DFT results

Calculations on an H atom (neighbours Ga at 1.55 Å (which has 3 O); nearest O at 2.50 and 2.67 Å) at an O vacancy holding one H (charge +1; as H on metal; the missing O was bonded to 2 Ga and 1 Zn; nearest metals Ga at 1.8 Å, Zn at 2.3 Å, Ga at 2.3 Å, Zn at 3.1 Å and Ga at 3.1 Å) in amorphous In-Ga-Zn oxide (In:Ga:Zn = 1:3:6) with HSE06 on r²SCAN geometries (remark: such values missed their lab check, which had only other elements; a learned potential made the glass) yield a quadrupole coupling C_Q of ²H of 0.089 MHz and a field-gradient asymmetry η of 0.04.
Calculations on an H atom (of a hydroxyl; nearest O at 0.967 and 2.26 Å; its O has Zn at 2.01 Å (which has 6 O), In at 2.18 Å (5 O), In at 2.36 Å (6 O)) at interstitial H (charge +1; as a hydroxyl; nearest metals Zn at 2.4 Å, In at 2.5 Å, Ga at 2.6 Å, Ga at 2.9 Å and In at 2.9 Å) in a-InGaZnO (In:Ga:Zn = 3:1:2) with HSE06 on r²SCAN geometries (remark: such values missed their lab check, which had only other elements; a learned potential made the glass; includes a lasting rearrangement of the glass) yield a quadrupole coupling C_Q of ²H of 0.300 MHz and a field-gradient asymmetry η of 0.05.
With HSE06 on r²SCAN geometries, we obtain for an H atom (neighbours Ga at 1.59 Å (which has 3 O); nearest O at 2.63 and 2.70 Å) at an O vacancy holding one H (charge -1; as H on metal; the missing O was bonded to 1 In and 2 Ga; nearest metals Ga at 1.6 Å, Ga at 1.8 Å, In at 2.3 Å, Zn at 3.2 Å and Zn at 3.2 Å) in low-density a-InGaZnO$_{4}$ (ρ = 4.75 g/cm³) (remark: such values missed their lab check, which had only other elements; a learned potential made the glass; metals trap two of the electrons, and in HSE06 such forms are almost never as stable as charge +1) a quadrupole coupling C_Q of ²H of 0.063 MHz and a field-gradient asymmetry η of 0.20.
Calculations on an H atom (neighbours Zn at 1.74 Å (which has 4 O), Zn at 1.74 Å (3 O), Zn at 1.77 Å (4 O); nearest O at 2.51 and 2.59 Å) at interstitial H (charge -1; as H on metal; nearest metals Zn at 1.7 Å, Zn at 1.7 Å, Zn at 1.8 Å, In at 2.9 Å and Zn at 3.3 Å) in amorphous In-Ga-Zn oxide (In:Ga:Zn = 5:1:6) with r²SCAN (remark: such values missed their lab check, which had only other elements; a learned potential made the glass; usually not the lowest form at this charge; includes a lasting rearrangement of the glass) yield a quadrupole coupling C_Q of ²H of -0.026 MHz and a field-gradient asymmetry η of 0.81.
With r²SCAN, we obtain for an H atom (of a hydroxyl; nearest O at 1.007 and 1.60 Å; its O has In at 2.20 Å (which has 4 O), In at 2.24 Å (6 O), In at 2.27 Å (5 O)) at interstitial H (charge -1; as a hydroxyl; nearest metals Zn at 2.3 Å, In at 2.5 Å, In at 2.6 Å, In at 2.8 Å and In at 2.8 Å) in amorphous In-Zn oxide (In:Zn = 1:1) (remark: such values missed their lab check, which had only other elements; a learned potential made the glass; metals trap two of the electrons, and in HSE06 such forms are almost never as stable as charge +1; includes a lasting rearrangement of the glass) a quadrupole coupling C_Q of ²H of 0.174 MHz and a field-gradient asymmetry η of 0.07.
Calculations on an H atom (of a hydroxyl; nearest O at 0.980 and 1.90 Å; its O has In at 2.23 Å (which has 5 O), In at 2.27 Å (6 O), In at 2.43 Å (6 O)) at an O vacancy holding two H (charge +2; as one H on metal and a hydroxyl; the missing O was bonded to 2 In and 1 Ga; nearest metals Ga at 1.9 Å, In at 2.3 Å, In at 2.3 Å, Ga at 3.6 Å and In at 3.7 Å) in a-In-Ga-O (cation ratio In:Ga = 1:1) with HSE06 on r²SCAN geometries (remark: such values missed their lab check, which had only other elements; a learned potential made the glass) yield a quadrupole coupling C_Q of ²H of 0.252 MHz and a field-gradient asymmetry η of 0.06.
With r²SCAN, we obtain for an H atom (neighbours Zn at 1.69 Å (which has 3 O), Zn at 1.71 Å (3 O); nearest O at 2.89 and 2.91 Å) at an O vacancy holding one H (charge -1; as H on metal; the missing O was bonded to 1 Ga and 3 Zn; nearest metals Zn at 1.7 Å, Zn at 1.8 Å, Zn at 2.3 Å, Ga at 2.8 Å and In at 3.5 Å) in amorphous In-Ga-Zn oxide (In:Ga:Zn = 1:2:1) (remark: such values missed their lab check, which had only other elements; a learned potential made the glass; metals trap two of the electrons, and in HSE06 such forms are almost never as stable as charge +1) a quadrupole coupling C_Q of ²H of 0.053 MHz and a field-gradient asymmetry η of 0.53.
With r²SCAN, we obtain for an H atom (neighbours Ga at 1.73 Å (which has 4 O), In at 2.24 Å (5 O), In at 2.34 Å (5 O); nearest O at 2.59 and 2.67 Å) at an O vacancy holding two H (charge +2; as one H on metal and a hydroxyl; the missing O was bonded to 3 In and 1 Ga; nearest metals Ga at 1.8 Å, In at 2.3 Å, In at 2.3 Å, In at 2.3 Å and In at 3.5 Å) in a-InGaZnO (In:Ga:Zn = 5:1:3) (remark: such values missed their lab check, which had only other elements; a learned potential made the glass) a quadrupole coupling C_Q of ²H of 0.046 MHz and a field-gradient asymmetry η of 0.19.
Calculations on an H atom (of a hydroxyl; nearest O at 0.964 and 2.08 Å; its O has Ga at 1.88 Å (which has 5 O), Zn at 2.20 Å (5 O)) at interstitial H (charge -1; as a hydroxyl; nearest metals Ga at 2.6 Å, Zn at 2.7 Å, Ga at 3.1 Å, Ga at 3.2 Å and Ga at 3.3 Å) in amorphous Ga-Zn oxide (Ga:Zn = 5:1) with HSE06 on r²SCAN geometries (remark: such values missed their lab check, which had only other elements; a learned potential made the glass; metals trap two of the electrons, and in HSE06 such forms are almost never as stable as charge +1; includes a lasting rearrangement of the glass) yield a quadrupole coupling C_Q of ²H of 0.302 MHz and a field-gradient asymmetry η of 0.02.
With r²SCAN, we obtain for an H atom (neighbours Ga at 1.66 Å (which has 4 O), In at 1.92 Å (5 O); nearest O at 2.50 and 2.65 Å; H at 2.29 Å) at an O vacancy holding two H (charge 0; as two H on metals; the missing O was bonded to 3 In and 1 Ga; nearest metals Ga at 1.8 Å, In at 2.3 Å, In at 2.7 Å, In at 2.7 Å and In at 3.4 Å) in a-InGaZnO (In:Ga:Zn = 3:1:1) (remark: such values missed their lab check, which had only other elements; a learned potential made the glass) a quadrupole coupling C_Q of ²H of 0.074 MHz and a field-gradient asymmetry η of 0.14.
Calculations on an H atom (neighbours Zn at 1.66 Å (which has 3 O), In at 1.96 Å (4 O); nearest O at 2.45 and 2.47 Å) at interstitial H (charge -1; as H on metal; nearest metals Zn at 1.7 Å, In at 2.0 Å, Zn at 2.7 Å, In at 2.8 Å and In at 3.2 Å) in a-In-Zn-O (cation ratio In:Zn = 2:1) with r²SCAN (remark: such values missed their lab check, which had only other elements; a learned potential made the glass; usually not the lowest form at this charge) yield a quadrupole coupling C_Q of ²H of 0.053 MHz and a field-gradient asymmetry η of 0.44.
With LAK on r²SCAN geometries, we obtain for an H atom (of a hydroxyl; nearest O at 1.003 and 1.68 Å; its O has In at 2.13 Å (which has 6 O), In at 2.27 Å (6 O), In at 2.30 Å (6 O)) at interstitial H (charge +1; as a hydroxyl; nearest metals In at 2.5 Å, In at 2.7 Å, In at 2.7 Å, In at 2.9 Å and In at 3.0 Å) in amorphous In-Ga oxide (In:Ga = 3:1) (remark: such values missed their lab check, which had only other elements; a learned potential made the glass; includes a lasting rearrangement of the glass) a quadrupole coupling C_Q of ²H of 0.185 MHz and a field-gradient asymmetry η of 0.05.
Calculations on an H atom (neighbours Ga at 1.69 Å (which has 4 O), In at 1.98 Å (5 O); nearest O at 2.54 and 2.57 Å) at an O vacancy holding one H (charge +1; as H on metal; the missing O was bonded to 1 In and 3 Ga; nearest metals Ga at 2.0 Å, In at 2.3 Å, Ga at 2.4 Å, Ga at 2.9 Å and In at 3.6 Å) in a-In-Ga-O (cation ratio In:Ga = 1:5) with LAK on r²SCAN geometries (remark: such values missed their lab check, which had only other elements; a learned potential made the glass) yield a quadrupole coupling C_Q of ²H of 0.081 MHz and a field-gradient asymmetry η of 0.03.
With r²SCAN, we obtain for an H atom (of a hydroxyl; nearest O at 0.969 and 2.16 Å; its O has Ga at 2.07 Å (which has 5 O), In at 2.27 Å (5 O), In at 2.35 Å (6 O)) at interstitial H (charge -1; as a hydroxyl; nearest metals Ga at 2.4 Å, In at 2.6 Å, In at 2.7 Å, In at 3.2 Å and In at 3.2 Å) in a-InGaZnO (In:Ga:Zn = 2:2:1) (remark: such values missed their lab check, which had only other elements; a learned potential made the glass; metals trap two of the electrons, and in HSE06 such forms are almost never as stable as charge +1; includes a lasting rearrangement of the glass) a quadrupole coupling C_Q of ²H of 0.289 MHz and a field-gradient asymmetry η of 0.05.
With r²SCAN, we obtain for an H atom (neighbours In at 1.86 Å (which has 3 O), In at 1.98 Å (5 O); nearest O at 2.50 and 2.59 Å) at an O vacancy holding one H (charge -1; as H on metal; the missing O was bonded to 2 In, 1 Ga and 1 Zn; nearest metals In at 2.0 Å, In at 2.2 Å, Ga at 2.2 Å, Zn at 2.3 Å and Ga at 3.5 Å) in a-InGaZnO (In:Ga:Zn = 1:3:2) (remark: such values missed their lab check, which had only other elements; a learned potential made the glass; metals trap two of the electrons, and in HSE06 such forms are almost never as stable as charge +1) a quadrupole coupling C_Q of ²H of 0.059 MHz and a field-gradient asymmetry η of 0.32.
With r²SCAN, we obtain for an H atom (neighbours In at 1.77 Å (which has 4 O), Zn at 1.93 Å (4 O); nearest O at 2.43 and 2.78 Å) at an O vacancy holding one H (charge +1; as H on metal; the missing O was bonded to 2 In and 1 Zn; nearest metals In at 1.9 Å, Zn at 2.3 Å, In at 2.6 Å, Ga at 2.9 Å and Ga at 3.3 Å) in a-InGaZnO (In:Ga:Zn = 3:2:1) (remark: such values missed their lab check, which had only other elements; a learned potential made the glass; includes a lasting rearrangement of the glass) a quadrupole coupling C_Q of ²H of 0.069 MHz and a field-gradient asymmetry η of 0.11.